DFT results

With r2SCAN+rVV10, we obtain for HfBr₄ adsorbed on amorphous SiO₂ (OSiMe3: 2.1 nm⁻², OH: 2.1 nm⁻²) (undissociated, 0.69 molecules/nm²) (remark: not checked against measurements; distant slab atoms move, so it may depend on the cell's size; one small patch, and a learned potential made the glass; the surface is metastable, as it has a lower form) an adsorption energy (negative if bound) of -1.40 eV.

Calculations on gaseous GaH3(OMe2) (name: (dimethyl ether)trihydridogallium) with ωB97M-V//ωB97X-D3(BJ) yield a H(1s) character of the hole left by vertical ionisation of 65 %, a Ga(4p) character of the hole left by vertical ionisation of 26 %, an O(2p) character of the hole left by vertical ionisation of 4 % and an RMS radius of the orbital vacated by vertical ionization of 1.7 Å.